Simulation summary

r²SCAN+rVV10 predicts that Nb2Sn2TeS5Se2 in Cm, no. 8 has a density of electronic states g(E) within roughly 0.4 eV on either side of the Fermi level of 0.334 states/eV per atom and a ΔH_mix relative to NbSnS3Se (Pm) and NbSnTe3Se (Pm) of 11.58 meV per atom.
r²SCAN gives a neutral Au self-interstitial (Au(i)) in PtAu2 in I4/mmm, no. 139 (27-atom host supercell) (remark: doubtful) a density of electronic states g(E) within roughly 0.4 eV on either side of the Fermi level of 0.524 states/eV per atom.
r²SCAN gives lithium (Li) in Immm, no. 71 a density of electronic states g(E) within roughly 0.4 eV on either side of the Fermi level of 0.430 states/eV per atom.
r²SCAN+rVV10 gives a neutral Pb vacancy in Mg4PbP2As2 in P4/mmm (36-atom cell) a density of electronic states g(E) within roughly 0.4 eV on either side of the Fermi level of 0.512 states/eV per atom.
HSE06 gives RhPd4Pt4 in Cm, no. 8 a density of electronic states g(E) within roughly 0.4 eV on either side of the Fermi level of 1.207 states/eV per atom and a ΔH_mix relative to RhPt8 (I4/mmm) and RhPd8 (I4/mmm) of -17.12 meV per atom.
vdW-DF3-opt2 predicts that Cu on the Au site (Cu(Au)) in NiAu2In in P4/mmm, no. 123 (1-in-16 replacement) has a density of electronic states g(E) within roughly 0.4 eV on either side of the Fermi level of 0.470 states/eV per atom.
rVV10 predicts that Te on the S site (Te(S)) (site 2 of 4) in VSn2NbS8 in P2/m, no. 10 (1-in-16 replacement) has a density of electronic states g(E) within roughly 0.4 eV on either side of the Fermi level of 0.327 states/eV per atom, a spin polarisation near the Fermi level of 51.37 %, a cell spin magnetic moment of 3.674 μ_B and a largest atomic spin magnetic moment of 1.518 μ_B.
LDA predicts that a neutral Ag vacancy (site 4 of 4) in Ag9Ga2Sn in P4/mmm (24-atom cell) (remark: doubtful) has a density of electronic states g(E) within roughly 0.4 eV on either side of the Fermi level of 0.359 states/eV per atom.
vdW-DF-cx gives CaPd2Sn in P6_3/mmc, no. 194 a density of electronic states g(E) within roughly 0.4 eV on either side of the Fermi level of 0.507 states/eV per atom.
r²SCAN predicts that a neutral interstitial B atom (B(i)) in Au2Ag3 in C2/m, no. 12 (30-atom host supercell) has a density of electronic states g(E) within roughly 0.4 eV on either side of the Fermi level of 0.272 states/eV per atom.
r²SCAN gives Mn on the Al site (Mn(Al)) (12-fold site) in epsilon-Fe5Al8 (1-in-16 replacement) a density of electronic states g(E) within roughly 0.4 eV on either side of the Fermi level of 0.424 states/eV per atom, a spin polarisation near the Fermi level of -42.74 % and a largest atomic spin magnetic moment of 2.870 μ_B.
HSE06 gives Rh substituting for Ir (next to 6 Ga and 7 Ir) in Ir2Ga in P2/m (1 in 16) a density of electronic states g(E) within roughly 0.4 eV on either side of the Fermi level of 0.354 states/eV per atom.
HSE06 predicts that CuAl2-type iron digermanide has a density of electronic states g(E) within roughly 0.4 eV on either side of the Fermi level of 0.259 states/eV per atom, a spin polarisation near the Fermi level of 22.84 % and a largest atomic spin magnetic moment of 2.687 μ_B. As measured, it has an ordered moment of 1 μB (for Fe, 4.2 K, approximate).
r²SCAN gives B on the O site (B(O)) in perovskite strontium ferrate(IV) (1-in-24 replacement) a density of electronic states g(E) within roughly 0.4 eV on either side of the Fermi level of 0.148 states/eV per atom, a spin polarisation near the Fermi level of -3.44 %, a cell spin magnetic moment of 36.75 μ_B and a largest atomic spin magnetic moment of 3.858 μ_B.
HSE06 gives In on the Pd site (In(Pd)) in SrPdP in P2_13, no. 198 (1-in-8 replacement) a density of electronic states g(E) within roughly 0.4 eV on either side of the Fermi level of 0.342 states/eV per atom.
SCAN predicts that Cu on the Ni site (Cu(Ni)) in PdNi4In in F-43m, no. 216 (Cu doping level: 25%) has a density of electronic states g(E) within roughly 0.4 eV on either side of the Fermi level of 1.027 states/eV per atom.
LDA predicts that Ag8PdZnAl2 in P4mm, no. 99 (middle pair) has a density of electronic states g(E) within roughly 0.4 eV on either side of the Fermi level of 0.294 states/eV per atom.
OFR2 gives Nb on the Ta site (Nb(Ta)) in CrB-type tantalum monoboride (Nb doping level: 12.5%) a density of electronic states g(E) within roughly 0.4 eV on either side of the Fermi level of 0.212 states/eV per atom.
r²SCAN gives SnGe5Si5C in Cm, no. 8 a density of electronic states g(E) within roughly 0.4 eV on either side of the Fermi level of 0.101 states/eV per atom and a ΔH_mix relative to Sn6Si5C (Cm) and Ge6Si5C (Cm) of 44.57 meV per atom.
PBEsol predicts that Hf3TiC2S2 in P3m1, no. 156 has a density of electronic states g(E) within roughly 0.4 eV on either side of the Fermi level of 0.229 states/eV per atom.
HSEsol gives Hf on the Ca site (Hf(Ca)) in CaAgCu4 in F-43m, no. 216 (1-in-4 replacement) a density of electronic states g(E) within roughly 0.4 eV on either side of the Fermi level of 0.375 states/eV per atom.
LDA gives Sb on the Sn site (Sb(Sn)) (next to 2 Ge, 1 Si and 1 Sn) in Sn3Ge4Si5 in Cm, no. 8 (1-in-6 replacement) a density of electronic states g(E) within roughly 0.4 eV on either side of the Fermi level of 0.211 states/eV per atom.
HSE06 predicts that Al on the Sc site (Al(Sc)) (site 2 of 3) in Sc5SeS5 in P-1, no. 2 (1-in-15 replacement) has a density of electronic states g(E) within roughly 0.4 eV on either side of the Fermi level of 0.296 states/eV per atom.
HSE06 predicts that Ta substituting for Nb (site 2 of 3) in Nb3WS8 in Cm (1 in 9) has a density of electronic states g(E) within roughly 0.4 eV on either side of the Fermi level of 0.471 states/eV per atom.
r²SCAN predicts that CaAg2Al2 in P4/nmm, no. 129 has a density of electronic states g(E) within roughly 0.4 eV on either side of the Fermi level of 0.466 states/eV per atom.
r²SCAN predicts that a neutral Pt-on-Cu antisite (Pt(Cu)) in YPt2Cu2 in I4/mmm, no. 139 (25-atom host supercell) has a density of electronic states g(E) within roughly 0.4 eV on either side of the Fermi level of 0.311 states/eV per atom.
LDA gives Pd on the Ni site (Pd(Ni)) in D011 nickel trialuminide (1-in-8 replacement) a density of electronic states g(E) within roughly 0.4 eV on either side of the Fermi level of 0.290 states/eV per atom.
r²SCAN gives Pd2InSb in P2_1/c, no. 14 a density of electronic states g(E) within roughly 0.4 eV on either side of the Fermi level of 0.284 states/eV per atom.
HSE06 gives Au on the Ag site (Au(Ag)) in Ba2RhAgN in P4/mmm, no. 123 (1-in-6 replacement) a density of electronic states g(E) within roughly 0.4 eV on either side of the Fermi level of 0.345 states/eV per atom.
PBEsol gives In on the Ga site (In(Ga)) (4-fold site) in BaAu2Ga2 in P4/nmm, no. 129 (1-in-16 replacement) a density of electronic states g(E) within roughly 0.4 eV on either side of the Fermi level of 0.536 states/eV per atom.
OFR2 gives KPtF6 in R-3m a density of electronic states g(E) within roughly 0.4 eV on either side of the Fermi level of 0.907 states/eV per atom.
r²SCAN predicts that Ge on the Sn site (Ge(Sn)) (next to 4 Sn) in SiSn in I-4m2, no. 119 (Ge doping level: 10%) has a density of electronic states g(E) within roughly 0.4 eV on either side of the Fermi level of 0.049 states/eV per atom.